First-principles data

- V_O + S near the interface of a-HfO$_2$ on a-InGaZn$_4$O$_7$, 0.6 angstroms inside the InGaZn$_4$O$_7$ (amorphous) from interface 1: HSE06 (remark: one site in one model; a nearby site is lower; a lower state of another sort isn't counted; includes a wider rearrangement of the stack; a lower structure may be missing; not checked against measurements) passivation reaction energy (negative if exothermic) exchanging atoms with orthorhombic S8 (Fermi level at mid-gap of amorphous InGaZn4O7) -1.59 eV, E$_{pass}$ for H$_2$S passivation with H$_2$ evolution, negative if exothermic, E$_F$ = midgap of amorphous InGaZn$_4$O$_7$ -1.16 eV
- V_O + S near the interface of a-HfO$_2$ on a-In$_2$O$_3$, 0.6 angstroms inside the In$_2$O$_3$ (amorphous) from interface 1: HISS (remark: one site in one model; a lower structure may be missing; the passivant doesn't stay bonded at the defect; not checked against measurements) passivation reaction energy (negative if exothermic) exchanging atoms with orthorhombic S8 (Fermi level at mid-gap of amorphous In2O3) -1.22 eV, E$_{pass}$ for H$_2$S passivation with H$_2$ evolution, negative if exothermic, E$_F$ = midgap of amorphous In$_2$O$_3$ -0.72 eV
- a Si dangling bond (backed by three N) with added S near the interface of SiO2 on Si3N4, 2.0 Å into the amorphous Si3N4 from interface 1: r²SCAN (remark: one site in one model; the site was built around H, so may be tight; a lower structure may be missing; not checked against measurements) passivation reaction energy (negative if exothermic) exchanging atoms with orthorhombic S8 (Fermi level at mid-gap of amorphous Si3N4) -1.89 eV, E$_{pass}$ for H$_2$S passivation with H$_2$ evolution, negative if exothermic, E$_F$ = midgap of amorphous Si$_3$N$_4$ -1.61 eV
- V_N–S complex near the Si(001)/Si$_3$N$_4$ interface, 0.1 Å from interface 1 on the Si side: HISS (remark: one site in one model; not checked against measurements) passivation reaction energy (negative if exothermic) exchanging atoms with orthorhombic S8 (Fermi level at mid-gap of Si) -3.55 eV, passivation reaction energy (negative if exothermic) from H2S, releasing H2 (Fermi level at mid-gap of Si) -3.05 eV